Crystal & Space group & Case & Functional & Remark & Result & measured \\
\hline
alpha-WO3 & P4/nmm, tetragonal & +0.8% equibiaxial strain in (001) & WC & - & lowest zone-center optical phonon frequency (negative if imaginary) -194.9 cm^-1 & - \\
potassium lanthanum hafnium oxide (KLaHf2O6) & P4/mmm, tetragonal & under 1.5 GPa & PBEsol+D3(BJ)-ATM & - & lowest zone-center optical phonon frequency (negative if imaginary) -49.89 cm^-1 & - \\
zirconium vanadium nitride (ZrVN2) & P4/mmm, tetragonal & - & MACE-MPA-0 (machine-learned potential) & - & lowest zone-center optical phonon frequency (negative if imaginary) 99.12 cm^-1 & - \\
tiemannite (HgSe) & - & -1.2% equibiaxial strain in (111) & PBEsol & - & lowest zone-center optical phonon frequency (negative if imaginary) 129.0 cm^-1 & - \\
AgCu2Sb & F-43m & - & PET-OMat-S (machine-learned potential) & - & lowest zone-center optical phonon frequency (negative if imaginary) 52.64 cm^-1 & - \\
magnesium gallium arsenide (Mg3GaAs) & Pm-3m, cubic & - & PBEsol & - & lowest zone-center optical phonon frequency (negative if imaginary) -109.7 cm^-1 & - \\
hexagonal diamond Si & P6_3/mmc, hexagonal & +1.2% equibiaxial strain in (0001) & SevenNet-0 (machine-learned potential) & - & lowest zone-center optical phonon frequency (negative if imaginary) 141.3 cm^-1 & - \\
Hg2SSe & Cm, monoclinic & - & Stillinger-Weber (force field) & - & lowest zone-center optical phonon frequency (negative if imaginary) 47.09 cm^-1 & - \\
PbGe2SiO8 & P2 & on the lattice of SnGe2SiO8 & PBE & - & lowest zone-center optical phonon frequency (negative if imaginary) 120.4 cm^-1 & - \\
Li6SbBi & R-3m, rhombohedral & -0.5% equibiaxial strain in (0001) & PBEsol & - & lowest zone-center optical phonon frequency (negative if imaginary) 58.44 cm^-1 & - \\
WSSe & - & freestanding sheet, +3% in-plane uniaxial strain perpendicular to the shortest lattice vector, other dimensions fixed & PBEsol & - & lowest zone-center optical phonon frequency (negative if imaginary) 107.4 cm^-1 & - \\
cuprite-type Ag2O & - & uniaxial [110] strain of +1.6%, laterally clamped & PET-OMat-S (machine-learned potential) & - & lowest zone-center optical phonon frequency (negative if imaginary) 26.55 cm^-1 & - \\
CdMnTe2 & P3m1 & - & PBE & not the ground state & lowest zone-center optical phonon frequency (negative if imaginary) 32.09 cm^-1 & - \\
orthorhombic BaTiO3 & - & -3% equibiaxial strain in (010) & PBE & - & lowest zone-center optical phonon frequency (negative if imaginary) 150.7 cm^-1; mean electronic dielectric constant ε∞ 5.774; directionally averaged long-wavelength refractive index 2.403 & unstrained BaTiO3 (P4mm): electronic permittivity = 5.8 (square of refractive index); unstrained BaTiO3 (orthorhombic, Amm2): refractive index = 2.395 (at 589 nm, least principal value) \\
Ba2RuTaO6 & P4/mmm & - & SevenNet-l3i5 (machine-learned potential) & - & lowest zone-center optical phonon frequency (negative if imaginary) 87.05 cm^-1 & - \\
MoW3 intermetallic & Fm-3m, cubic & lattice fixed to that of Nb3Mo & r2SCAN & - & lowest zone-center optical phonon frequency (negative if imaginary) 143.6 cm^-1 & - \\
Al2NP & R3m, rhombohedral & uniaxial [1-100] strain of +1%, laterally clamped & LDA & - & lowest zone-center optical phonon frequency (negative if imaginary) 154.0 cm^-1 & - \\
tin oxide (SnO2) & P3_121, trigonal & - & PBEsol & - & lowest zone-center optical phonon frequency (negative if imaginary) 96.22 cm^-1; mean electronic dielectric constant ε∞ 3.971; directionally averaged long-wavelength refractive index 1.993 & SnO2 (rutile, P42/mnm): electronic permittivity = 4; SnO2 (tetragonal, P42/mnm): refractive index = 1.996 (at 589 nm) \\
tin carbide (SnC) & P6_3mc, hexagonal & - & r2SCAN & - & lowest zone-center optical phonon frequency (negative if imaginary) 78.20 cm^-1 & - \\
vanadium titanium carbide (V2TiC3) & P-3m1, trigonal & - & PET-MAD-S 1.6 (machine-learned potential) & - & lowest zone-center optical phonon frequency (negative if imaginary) 166.6 cm^-1 & - \\
2H-YCuO2 & - & - & r2SCAN & - & lowest zone-center optical phonon frequency (negative if imaginary) 39.55 cm^-1; mean electronic dielectric constant ε∞ 4.636; directionally averaged long-wavelength refractive index 2.153; ne − no -0.155 & - \\
platinum oxide (PtO2) & - & freestanding sheet, +1.6% in-plane biaxial strain & rSCAN & - & lowest zone-center optical phonon frequency (negative if imaginary) 492.1 cm^-1 & - \\
calcium lanthanum ruthenium oxide (CaLaRu2O6) & Fm-3m, cubic & - & SevenNet-l3i5 (machine-learned potential) & - & lowest zone-center optical phonon frequency (negative if imaginary) -270.6 cm^-1 & - \\
La6ZnSnC2 & P4/mmm & - & SevenNet-l3i5 (machine-learned potential) & - & lowest zone-center optical phonon frequency (negative if imaginary) -104.3 cm^-1 & - \\
PbSiGe2 & P-4m2, tetragonal & lattice fixed to that of SnSiGe2 & PET-OMat-S (machine-learned potential) & - & lowest zone-center optical phonon frequency (negative if imaginary) 37.53 cm^-1 & - \\
Al3SbAs2 & P3m1 & +6.75% shear strain between [11-20] and [1-100] & PET-OMat-S (machine-learned potential) & - & lowest zone-center optical phonon frequency (negative if imaginary) 49.89 cm^-1 & - \\
barium zirconium tin oxide (Ba3ZrSn2O9) & P4/mmm, tetragonal & ε_biax = +2.4% in the (001) plane, all other strains zero & PBE & - & lowest zone-center optical phonon frequency (negative if imaginary) 59.43 cm^-1 & - \\
3R-MoSSe & R3m & -1% biaxial strain in the (0001) plane & PBE+D3(BJ) & - & lowest zone-center optical phonon frequency (negative if imaginary) 207.5 cm^-1; mean electronic dielectric constant ε∞ 13.87; directionally averaged long-wavelength refractive index 3.724 & - \\
Ca2Mg4SbBi3 & P3m1 & - & PET-OMAD-S (machine-learned potential) & - & lowest zone-center optical phonon frequency (negative if imaginary) 41.36 cm^-1 & - \\
ZrSiC2 & P63mc & - & PBE & - & lowest zone-center optical phonon frequency (negative if imaginary) 15.08 cm^-1 & - \\
potassium lutetium sulfide (KLuS2) & R-3m, rhombohedral & - & PBEsol & - & lowest zone-center optical phonon frequency (negative if imaginary) 99.80 cm^-1; mean electronic dielectric constant ε∞ 5.156; directionally averaged long-wavelength refractive index 2.271; ne − no -0.315 & - \\
copper bismuth chloride (CuBiCl4) & Cmmm, orthorhombic & - & PBE & - & lowest zone-center optical phonon frequency (negative if imaginary) -60.43 cm^-1 & - \\